Simulation summary

Calculations on a cadmium-on-calcium substitution (Cd_Ca) in Ba₂CaRuO₆ [Fm3̄m] (sublattice concentration 1/4) with GGA-PBEsol (remark: not the ground state) yield a substitution energy of 4.47 eV.

Calculations on an antimony-on-silicon substitution (Sb_Si) in Sc₂AlSi₂ [C2/m] (sublattice concentration 1/12) with GGA-PBEsol yield a substitution energy of 0.72 eV.

With r²SCAN+D3(BJ), we obtain for a silicon-on-platinum substitution (Si_Pt) in Ti₃Pt [Pm3̄n] (sublattice concentration 1/8) a substitution energy of 0.52 eV.

With LDA, we obtain for Br substituting for Se in CdHg3SeTe3 [R3m] (1 in 4) (remark: doubtful: it includes the strain energy of another functional's geometry) a substitution energy of -0.10 eV.

Calculations on Cl substituting for S (next to 3 Sn) in ZrSn3S4Se4 [C2/m] (1 in 8) with PET-MAD-S 1.6 (machine-learned potential) yield a substitution energy of -1.02 eV.

Calculations on Cd substituting for Ga in Ga2Se2Te [I41md] (1 in 12) with PET-OMat-S (machine-learned potential) yield a substitution energy of 0.69 eV.

Calculations on Hg substituting for Al in IrAl2O6 [P42/mnm] (1 in 8) with OFR2 (remark: doubtful: it includes the strain energy of another functional's geometry) yield a substitution energy of 8.77 eV.

With r²SCAN+SOC, we obtain for Sb substituting for Sn in Ta3Sn [Pm-3n] (1 in 16) (remark: doubtful: it includes the strain energy of another functional's geometry) a substitution energy of -0.35 eV.

With BEEF-vdW, we obtain for a molybdenum-on-hafnium substitution (Mo_Hf) (next to 3 C and 3 N) in Hf₂ZrC₂N [P3m1] (sublattice concentration 1/8) a substitution energy of 2.87 eV.

Calculations on an antimony-on-selenium substitution (Sb_Se) in LiInSe₂ [I4₁/amd] (sublattice concentration 1/16) with r²SCAN yield a substitution energy of 2.38 eV.

With r²SCAN+SOC, we obtain for a gold-on-platinum substitution (Au_Pt) (next to 9 Cu and 3 Pt) in PtCu [Pmc2₁] (sublattice concentration 1/12) (remark: doubtful: it includes the strain energy of another functional's geometry) a substitution energy of 0.16 eV.

Calculations on N substituting for S (next to 1 Cu and 3 In) in CuInS2 [R3m] (1 in 14) with r²SCAN+SOC yield a substitution energy of 1.33 eV.

With LDA, we obtain for Ca substituting for Sr in Sr2PtNSb [P4/mmm] (1 in 12) (remark: doubtful: it includes the strain energy of another functional's geometry) a substitution energy of 0.14 eV.

With GGA-PBEsol, we obtain for a magnesium-on-iridium substitution (Mg_Ir) in NbIr₃ [Pm3̄m] (sublattice concentration 1/24) a substitution energy of 1.26 eV.

With MS0, we obtain for a fluorine-on-sulfur substitution (F_S) (next to 6 Hf) in HfZrCS [P6̄m2] (sublattice concentration 1/8) (remark: doubtful: it includes the strain energy of another functional's geometry) a substitution energy of 0.14 eV.

With PET-OMat-S (machine-learned potential), we obtain for S substituting for Se (site 2 of 6) in Bi3InSe6 [P21/m] (1 in 24) a substitution energy of 0.04 eV.

With r²SCAN, we obtain for P substituting for Te in Cu3TaTe4 [P-43m] (1 in 16) a substitution energy of 0.89 eV.

Calculations on an arsenic-on-oxygen substitution (As_O) (4-fold site) in güggenite (MgCu₂O₃) (sublattice concentration 1/24) with r²SCAN yield a substitution energy of 5.77 eV.

With r²SCAN, we obtain for a lutetium-on-vanadium substitution (Lu_V) in L12 VPt₃ (sublattice concentration 1/8) a substitution energy of -2.08 eV.

With WC, we obtain for a tungsten-on-chromium substitution (W_Cr) in Hf₂CrSi₂ [P4/mbm] (sublattice concentration 1/6) (remark: doubtful: it includes the strain energy of another functional's geometry) a substitution energy of -0.37 eV.

With GGA-PBEsol, we obtain for a tantalum-on-ruthenium substitution (Ta_Ru) in Ru₂B₃ [P6₃/mmc] (sublattice concentration 1/16) a substitution energy of 0.43 eV.

With LDA, we obtain for a chlorine-on-sulfur substitution (Cl_S) (next to 3 Cr and 1 Mg) in Mg₂InCr₃S₈ [R3̄m] (sublattice concentration 1/16) (remark: not the ground state; doubtful: it includes the strain energy of another functional's geometry) a substitution energy of 0.18 eV.

Calculations on a bismuth-on-tellurium substitution (Bi_Te) (site 3 of 4) in Nb₂MoSe₂Te₄ [P3m1] (sublattice concentration 1/16) with rVV10 yield a substitution energy of 0.89 eV.

Calculations on Na substituting for Ca in CaGa2O4 [Fd-3m] (1 in 4) with optB86b-vdW (remark: doubtful: it includes the strain energy of another functional's geometry) yield a substitution energy of 4.65 eV.

Calculations on Au substituting for Nb in D022 NbAl3 [I4/mmm] (1 in 9) with PET-OMAD-S (machine-learned potential) yield a substitution energy of 1.73 eV.

Calculations on a nitrogen-on-selenium substitution (N_Se) in Zr₅Sb₃Se [P6₃/mcm] (sublattice concentration 1/4) with PET-OMAD-S (machine-learned potential) yield a substitution energy of -0.82 eV.

With GGA-PBEsol, we obtain for a manganese-on-copper substitution (Mn_Cu) in TiCu₃ [P6₃/mmc] (sublattice concentration 1/18) a substitution energy of -0.35 eV.

Calculations on a silicon-on-indium substitution (Si_In) in Hf₃InN₂ [P6₃/mmc] (sublattice concentration 1/6) with HSE (remark: doubtful: it includes the strain energy of another functional's geometry) yield a substitution energy of -0.15 eV.

With GGA-PBEsol, we obtain for a copper-on-iron substitution (Cu_Fe) in Mn₃FeP₂ [Pm] (sublattice concentration 1/4) (remark: doubtful: it relaxed to a cell whose proportions differ from the given one's by over 8%) a substitution energy of 1.46 eV.

With TPSS, we obtain for an aluminum-on-silicon substitution (Al_Si) in a sheet of SiTe₂ (sublattice concentration 1/8) (remark: doubtful: it includes the strain energy of another functional's geometry) a substitution energy of -0.34 eV.

With HSE, we obtain for a gold-on-lead substitution (Au_Pb) in galena (PbS) [Fm3̄m] (sublattice concentration 1/16) (remark: doubtful: it includes the strain energy of another functional's geometry) a substitution energy of 2.28 eV.

With GGA-PBEsol, we obtain for V substituting for Ti in Ti2In3 [P4/m] (1 in 12) a substitution energy of 1.08 eV.